1. β-strontium cyanamide, at a pressure of 6 GPa: LDA mean electron mass 0.56 electron masses
2. orthorhombic CoGeIrSi in Pmn2₁, #31: PBEsol density of states within about 0.2 eV of the Fermi level 0.539 states/eV per atom
3. orthorhombic AuI₂Li₄N in Immm, #71: MS0 calculated smallest direct gap 1.524 eV
4. kesterite-type Cu₂GeTe₄Zn: r²SCAN lattice constant a 6.023 Å, lattice constant c 11.99 Å, density 5.921 g/cm³, mean distance to the nearest neighbour 2.580 Å, mean distance from Te to its 4 nearest neighbours 2.605 Å [experiment: Cu2GeTe4Zn (stannite, I-42m): density = 6.067 g/cm³ (300 K, X-ray)]
5. tetragonal ordered Mg₀.₅Zn₀.₅Lu in P4/mmm, #123: r²SCAN resistivity at 300 K 29.4 μΩ cm
6. A15 V3Pt in Pm-3n: BLYP energy of formation -0.43 eV per atom
7. rhombohedral AlNb₂V₃ in R3̄m, #166, under biaxial strain of -1.2% in the (112̄0) plane: HSE06 calculated band gap 0.00 eV
8. Cd4SSe2Te in Pmm2: LDA lowest optical phonon at the zone centre (negative if imaginary) 27.14 cm⁻¹